Ta3W2Ru [P4/mmm] by GGA-PBEsol → lowest zone-center optical phonon frequency (negative if imaginary) 80.81 cm^-1
tetragonal Ru2PtCuAl2 [P4/mmm, No. 123] by GGA-PBEsol → lowest zone-center optical phonon frequency (negative if imaginary) 87.39 cm^-1
V4SnC2Se [P-6m2] by GGA-PBEsol → lowest zone-center optical phonon frequency (negative if imaginary) 85.59 cm^-1
trigonal LiMnIrO6 [P312, No. 149] by GGA-PBEsol (remark: doubtful) → lowest zone-center optical phonon frequency (negative if imaginary) 177.5 cm^-1
cubic ZrAu2Ga [Fm-3m, No. 225] by GGA-PBEsol → lowest zone-center optical phonon frequency (negative if imaginary) 88.38 cm^-1
monoclinic BaPbHgO2Br2 [Cm, No. 8] by MACE-MPA-0+D3(BJ) (machine-learned potential) → lowest zone-center optical phonon frequency (negative if imaginary) 47.30 cm^-1
Zr6C5 [C2/m] by PET-MAD-S 1.6 (machine-learned potential) → lowest zone-center optical phonon frequency (negative if imaginary) 166.2 cm^-1
monoclinic ScPd6Ga2 [C2/m, No. 12] by PET-OMat-S (machine-learned potential) → lowest zone-center optical phonon frequency (negative if imaginary) 53.25 cm^-1
tetragonal Y5Pd4In [P4/mmm, No. 123] by MACE-MPA-0 (machine-learned potential) → lowest zone-center optical phonon frequency (negative if imaginary) 33.74 cm^-1
CaMgAuIn [C2/m] by PET-OMAD-S (machine-learned potential) → lowest zone-center optical phonon frequency (negative if imaginary) 57.53 cm^-1
cubic MgScZnIn [F-43m, No. 216] by GGA-PBEsol → lowest zone-center optical phonon frequency (negative if imaginary) 113.0 cm^-1
Sc6Si2C [Fm-3m] by PET-MAD-S 1.6 (machine-learned potential) → lowest zone-center optical phonon frequency (negative if imaginary) 80.59 cm^-1